According to SevenNet-0 (machine-learned potential), As2 Nb5 P4 Ta1 (Imm2, orthorhombic) (+1% [001] uniaxial strain) has an energy relative to the unstrained cell of 0.706 meV/atom and a uniaxial stress, positive in tension of 1.330 GPa. At the Tersoff (force field) level, 4H-SiC (-2.4% [0001] uniaxial strain) shows an energy relative to the unstrained cell of 10.13 meV/atom and a uniaxial stress, positive in tension of -13.16 GPa.